DFT results

1. tetragonal Mn-doped BaTiO<sub>3</sub> with the Mn_Ti–V_O pair sitting at its 180° (100) domain wall, with the a and b lattice parameters set to those of SrTiO<sub>3</sub>, net charge 0, defect at (0.5, 0.5, 0.5) and (0.5, 0.5, 0) in non-polar parent-cell coordinates, 65 Å² wall area per defect: r2SCAN+rVV10 (remark: one structure has almost no gap) shortest bond of Mn (at its best place at the wall) 2.03 Å, Bader charge of Mn (at its best place at the wall) 1.48 e, magnetic moment of Mn (at its best place at the wall) 4.23 μB, shortest bond of Mn (in its preferred domain) 2.02 Å, Bader charge of Mn (in its preferred domain) 1.48 e, magnetic moment of Mn (in its preferred domain) 4.22 μB